r²SCAN+rVV10 predicts that the band of the symmetric As-H stretch of AsH2 bonded to Si (one mode per cell) at the reacting site after the step AsH3(g) → AsH2* + H* (at the two atoms of one dimer (bare Si and bare Si)) on clean Si0.5Ge0.5(001)-2×1 (computational cell 2.5 nm² in area) (remark: the product may have lower forms) has an average length of the bonds undergoing the stretching vibration of 1.526 Å and a longitudinal interatomic force constant (Cartesian IFC) of the bond of 16.3 eV/Å².

HSE06 on r²SCAN+rVV10 geometries predicts that zincblende GaN with 8.33% Dy cation substitution (cell and ions relaxed to zero stress, single Ga$_{44}$Dy$_{4}$N$_{48}$ SQS cell) (remark: not checked against measurements) has an energy relative to the wurtzite phase of 30.2 meV per formula unit.